First-principles data

We ran RPBE//r²SCAN+rVV10 on the reaction GeH4(g) → GeH3* + H* (dissociative adsorption) at the two atoms of one dimer (bare Si and bare Si) on clean Si(001)-2×1, strained by −3.0% in its plane (2.22 nm² cell) (remark: r2SCAN+rVV10 missed its lab check on barriers) and found that its barrier height referenced to the adsorbed state is 0.42 eV, its transition state energy with respect to the isolated reactants is 0.39 eV and its activation energy for the back reaction is 2.10 eV.
We ran ωB97M-V//r²SCAN+rVV10 on the reaction O-H* + SiH(NMe2)3 → O-SiH(NMe2)2* + HNMe2 (first ligand exchange) on hydroxylated (101) surface of α-cristobalite SiO2, 4.9 OH nm⁻², all single silanols (surface supercell of 1.63 nm²) (remark: r2SCAN+rVV10 missed its lab check on barriers) and found that its barrier height referenced to the adsorbed state is 0.37 eV, its transition state energy with respect to the isolated reactants is -0.60 eV, its reverse activation barrier measured from the adsorbed final state is 0.92 eV and its overall energy barrier including desorption (largest rise from any state to a later one) is 0.37 eV.